hybrid DFT (HSE06) run on monoclinic HfO2 [P21/c], Ba on Hf's site next to Sn on Hf's site, charge -1, spin 1/2, about C1 symmetry, nucleus: Ba with 8 O at 2.38 to 3.21 Å, part of the defect, 4.43 Å from the atom with the most spin finished: quadrupole coupling eQVzz/h of ¹³⁷Ba = -118 MHz, field-gradient asymmetry η = 0.67, net spin on the atom (in its Voronoi cell) = 0.020 electrons, net s spin on the atom (in its PAW sphere) = 0.002 electrons, net p spin on the atom (in its PAW sphere) = 0.013 electrons, net d spin on the atom (in its PAW sphere) = 0.007 electrons